Ta₃MgH₄ in P2/m by r²SCAN → volume per atom 11 Å^3/atom
NaGeNSe in Pca2₁ by r2SCAN+rVV10 → calculated Kane energy EP of the lowest direct interband transition 0.53 eV